Calculated properties

With HSE06+D3(BJ), we obtain for 2H-niobium disulfide in P6_3/mmc a density of states within about 0.2 eV of the Fermi level of 0.708 states/eV per atom.

Calculations on BaMgPtO3 in C2/m with MACE-MPA-0 (machine-learned potential) yield a lowest optical phonon at the zone centre (negative if imaginary) of -32.18 cm⁻¹.

With SevenNet-0 (machine-learned potential), we obtain for MgHg4Se2Te3 in I-4m2 a volume of 33.6 Å³/atom.

With LDA, we obtain for CuGa2S4 in I-4 a volume of 18.9 Å³/atom.

With SevenNet-0 (machine-learned potential), we obtain for LuDyO4 in Cm (remark: doubtful: it relaxed to a cell whose proportions differ from the given one's by over 8%; without LO-TO splitting) a highest zone-center phonon of 635 cm-1.

With HISS, we obtain for TiZnIn2 in P4/mmm (on the lattice of ScZnIn2) (remark: doubtful) a mean Fermi velocity of 7.276 10⁵ m/s.

With r²SCAN, we obtain for SrCaAu2Ga2 in P-3m1 (uniaxial strain ε = -0.75% along [1-100]) a mean transverse strain of 0.257 %.

Calculations on Mg2InSbO6 in R3 with SCAN yield an electron effective mass of 0.32 m_e.

With r²SCAN, we obtain for Zn2ZrN2 in P-3m1 (in the unit cell of Mg2ZrN2) (remark: without LO-TO splitting) a highest zone-center phonon of 533 cm-1.

Calculations on Er2SbSe in R-3m with GGA-PBEsol yield a magnetic moment of 1.25 μB/atom.

With GGA-PBEsol, we obtain for Cs4TeSeS4 in Cm a volume of 33.8 Å³/atom.

Calculations on magnesium telluride in P4_2/mnm (P = 0.5 GPa) with LDA yield a static dielectric constant of 7.5. Measurements on MgTe (β, wurtzite, P63mc) at ambient pressure find a static permittivity of 6.1.

Calculations on L12 NbZn3 with rVV10 yield a density of states within about 0.2 eV of the Fermi level of 0.369 states/eV per atom and a mean Fermi velocity of 5.242 10⁵ m/s.

Calculations on ScTi2N3 in Immm with GGA-PBEsol yield a bulk modulus of 270 GPa.

With r²SCAN, we obtain for aluminum monoxide in I4/mmm a volume of 12.7 Å³/atom.

With HSE, we obtain for Hf3VP4 in P3m1 a density of states within about 0.2 eV of the Fermi level of 0.274 states/eV per atom and a spin polarisation near the Fermi level of -6.07 %.

Calculations on Ta3C2As in P63/mmc with r²SCAN yield a formation energy of -0.64 eV/atom.

With r2SCAN+SOC, we obtain for Sc2ZnIn in Fm-3m a density of states within about 0.2 eV of the Fermi level of 0.704 states/eV per atom and a mean Fermi velocity of 3.085 10⁵ m/s.

Calculations on NbAl2C2 in R-3m with OFR2 yield a formation energy of -0.25 eV/atom.

Calculations on GaAl5P3As3 in P3m1 with r2SCAN+SOC yield a hole mass (harmonic mean over directions) of 0.290 m_e.

Calculations on YLaRu2Sn2 in P4mm with GGA-PBEsol yield a volume of 23.3 Å³/atom.

Calculations on Ga4NP2Bi in Pmm2 with HISS+SOC yield a calculated band gap of 0.00 eV.

Calculations on Al2SbAs in P-4m2 ((1,1) superlattice) with r²SCAN yield a density of 3.995 g/cm³, a mean distance to the nearest neighbour of 2.536 Å, a lattice constant a of 4.191 Å, a lattice constant c of 5.933 Å, a mean distance from As to its 4 nearest neighbours of 2.504 Å and a mean distance from Sb to its 4 nearest neighbours of 2.634 Å.

With GGA-PBEsol, we obtain for NaCa2AsO in P4/mmm (remark: without LO-TO splitting) a highest zone-center phonon of 453 cm-1.

With GGA-PBEsol, we obtain for CsBeP in P6_3/mmc (remark: doubtful) a mean electronic relative permittivity of 8.167, a mean lattice thermal conductivity at 300 K of 11.43 W/(m K), a lattice thermal conductivity across the c axis at 300 K of 14.69 W/(m K), a mean lattice thermal conductivity at 300 K with a single isotope of each element of 11.43 W/(m K) and a long-wavelength refractive index (mean over directions) of 2.858.

Calculations on KCsLiVTe4 in I-4 with PET-MAD-S 1.6+D3(BJ) (machine-learned potential) yield an elastic constant C44 of 4.53 GPa, a Poisson's ratio (Hill average) of 0.322, a longitudinal speed of sound in a polycrystal of 2.441 km/s, a transverse speed of sound in a polycrystal of 1.250 km/s and an elastic Debye temperature of 124.6 K.

Calculations on V3PtN in Pmmm with HSE yield a volume of 11.7 Å³/atom.

Calculations on In2GaAlP2As2 in Cm with GLLB-SC yield a calculated band gap of 1.32 eV.

Calculations on In2Al2PBi3 in P-4m2 with r²SCAN (remark: without LO-TO splitting) yield a highest zone-center phonon of 311 cm-1.

Calculations on K3Ag3Bi2 in R-3m with r²SCAN yield an electron effective mass of 0.25 m_e.

Calculations on Ga2SeS in P2/m with rVV10 yield a formation energy of -0.64 eV/atom.

With LDA, we obtain for Ni5In in Cmmm a density of states within about 0.2 eV of the Fermi level of 1.507 states/eV per atom, a spin polarisation near the Fermi level of -38.53 % and a largest spin moment on one atom of 0.246 μB.